{"formula": "N2 surface species on a Ni2Al3(10-11) slab with aluminum termination", "xc": "detailed balance with unit sticking on optB88-vdW//rev-vdW-DF2", "remark": "the same calculation in rev-vdW-DF2 missed its lab check on binding energies", "log10 of the desorption rate constant in s⁻¹ (200 °C)": 2.8, "log10 of the desorption rate constant in s⁻¹ (300 °C)": 5.2, "log10 of the desorption rate constant in s⁻¹ (400 °C)": 6.9}
{"formula": "Al(C2H5)2(acac) adsorbed on Al/Cu-terminated η2-CuAl(001) (axes b < c < a)", "case": "acac: acetylacetonate", "xc": "detailed balance with unit sticking on optB88-vdW//rev-vdW-DF2", "remark": "the same calculation in rev-vdW-DF2 missed its lab check on binding energies", "log10 of the desorption rate constant in s⁻¹ (200 °C)": -5.8, "log10 of the desorption rate constant in s⁻¹ (300 °C)": -1.2, "log10 of the desorption rate constant in s⁻¹ (400 °C)": 2.0}